Simulation summary

Formula; Symmetry; Theory; Bulk modulus B_0 [GPa]
W5N8; P6_3/mmc; DFT-r2SCAN; 248
Ti8O15; P-1; DFT-r2SCAN; 203
Yb2Pd6Si; R-3m; DFT (LDA); 152
SnNb7S16; Pmma; r²SCAN+rVV10; 48
Ta3Ni4Be2Si2; Immm; DFT-r2SCAN; 219
Ce2Ta4C5; C2/m; DFT-r2SCAN; 209
ZnBeSi2N4; Pc; DFT-r2SCAN; 221
MgBe2Cl6; Fdd2; DFT-r2SCAN; 10
ThPdAuSi2; I-4m2; DFT-r2SCAN; 149
HfTi2O6; P-31m; DFT-r2SCAN; 230
ordered Ge0.1Si0.9; C222_1; r²SCAN+rVV10; 92
double perovskite Ca2ScTaO6; -; DFT-r2SCAN; 169
Ni3Pt5P3; I4_1md; DFT-r2SCAN; 217
MoSn15Ge16Si32; P-4; DFT-r2SCAN; 73
ScZrC; P4/nmm; DFT-r2SCAN; 124
Ru2Ga2Al; I4/mmm; DFT-r2SCAN; 192